At the DFT (r2SCAN) level, beta-gallium oxide hydroxide shows a shear modulus G of 101 GPa and a Young's modulus of 249 GPa. According to a dielectric-dependent hybrid with spin–orbit coupling, β-Ga2O3/β-Al0.75Ga1.25O3 on β-Ga2O3(−201) (remark: this method failed a lab check: barrier for holes) has a valence band offset Ev(β-Ga₂O₃) − Ev(β-Al₀.₇₅Ga₁.₂₅O₃) of 0.0873 eV. At the r2SCAN+rVV10 level, ThO₂(111) with a K₂O(111) overlayer shows a work of separation W_sep of 0.258 J/m^2, a shortest distance across the interface of 2.95 Å and an interface dipole (ID) of -0.383 eV. At the DFT (r2SCAN) level, the (102) tetragonal SrAu₂Al₂ surface (I4/mmm) shows an E_surf of 1.0 J/m^2. According to r2SCAN+rVV10, Ge(100) with a HgI₂(001) overlayer has a work of separation W_sep of 0.931 J/m^2, a shortest distance across the interface of 2.51 Å and an interface dipole (ID) of 0.264 eV. According to r2SCAN+rVV10, AlInP₂(001) [zincblende (100)] with a MnAs(10-10) overlayer (remark: this method failed a lab check: work of separation) has a work of separation W_sep of 0.828 J/m^2. According to r2SCAN+rVV10 with HSE06 band edges, NbBO₄(110) on top of monoclinic Al₂O₃(100) has a valence band offset Ev(NbBO₄) − Ev(Al₂O₃) of -1.09 eV and a conduction band offset Ec(NbBO₄) − Ec(Al₂O₃) of -3.43 eV. At the DFT (r2SCAN) level, a Ni₂Si/SiGe(001) Schottky contact shows an interfacial energy of 1.24 J/m^2.